## Ba₂MgZnAl (space group Cm)
LDA results
remark: doubtful: it includes the strain energy of another functional's geometry
Ba₂Zn₂Al–Ba₂Mg₂Al mixing energy (Immm endmembers as reference): 10.35 meV per atom